Calculated properties

V_O near the orthorhombic HfO<sub>2</sub>(100)/amorphous Al<sub>2</sub>O<sub>3</sub> interface, 5.9 Å from interface 1 on the orthorhombic HfO<sub>2</sub> side, site coordinated by 3 Hf; HSE06 (remark: one site in one model; a metastable level; this method missed its lab check); Franck–Condon level for the -1 → -2 charge change, measured up from the VBM of orthorhombic HfO<sub>2</sub>: 5.94 eV; E<sub>rel</sub> (q: -1 → -2, after the vertical transition): 0.80 eV; Franck–Condon level for the -2 → -1 charge change, measured up from the VBM of orthorhombic HfO<sub>2</sub>: 4.29 eV; E<sub>rel</sub> (q: -2 → -1, after the vertical transition): 0.84 eV; mass-weighted structural difference between the equilibrium geometries in charge states -1 and -2: 3.1 amu^½ Å